Computed values

Formula, Symmetry, System, Theory, Result
HfRuRhSn, I-4m2, -, r2SCAN, stiffness matrix element C11 309 GPa; stiffness matrix element C12 153 GPa; stiffness matrix element C13 154 GPa; stiffness matrix element C33 313 GPa; stiffness matrix element C44 101 GPa; stiffness matrix element C66 142 GPa
Sr2CrZrO6, "I4/m, no. 87", -, r²SCAN+SOC, MAE density -0.44 MJ/m³; magnetic anisotropy energy (MAE) -0.34 meV per magnetic atom
Ca2(C2O4)Cl2·2H2O, C2/m, at 300 K, r2SCAN, percentage contribution of four-phonon processes to the scattering of heat-carrying phonons 8; coherences' conductivity κC as a percentage of total lattice thermal conductivity 8
K8AuI3Br4, "R-3m, no. 166", -, r²SCAN+rVV10, main component Vzz of the EFG tensor at Au 2.46 ×10²¹ V/m²; EFG asymmetry (Au) 0.00; Au quadrupolar coupling constant CQ (absolute value) 32.6 MHz; highest Au NQR frequency 16.3 MHz